With rev-vdW-DF2, we obtain for a sheet of rucklidgeite (PbBi2Te4) (1 layer) an average nearest-neighbor distance of 3.141 Å, a z_max − z_min of the atomic positions of 11.41 Å and a lattice parameter along the a axis of 4.440 Å.
Calculations on a sheet of alpha-germanium monosulfide (2 layers) with rev-vdW-DF2 yield an average nearest-neighbor distance of 2.435 Å, a z_max − z_min of the atomic positions of 7.905 Å and an avg. interlayer spacing of 5.287 Å.
With DFT-PBE, we obtain for the (11-20) surface of MgSiO3 (R3c) (4.9 Å film) an average nearest-neighbor distance of 1.786 Å, a slab thickness between the outermost nuclei of 4.145 Å and a smallest interatomic separation of 1.657 Å.
With DFT (LDA), we obtain for the (110) TiCu surface (P4/mmm) (3.7 Å film) an average nearest-neighbor distance of 2.458 Å, a slab thickness between the outermost nuclei of 1.889 Å and a smallest interatomic separation of 2.361 Å.